Computed values

## oxygen vacancy with 2 incorporated fluorine atoms near the interface of amorphous Al$_{2}$O$_{3}$ on amorphous InGaZnO$_{4}$, depth in a-InGaZnO$_{4}$ = 2.4 Å, relative to interface 1
HSE06 hybrid DFT results
remark: one site in one model; a nearby site is lower; a lower state of another sort isn't counted; a lower structure may be missing; includes a wider rearrangement of the stack; not checked against measurements
energy gained by binding 2 separate interstitial F atoms from 6.3 Å into a-InGaZnO$_{4}$ (positive if bound), E$_{F}$ at the bottom of the a-InGaZnO$_{4}$ conduction band: 2.88 eV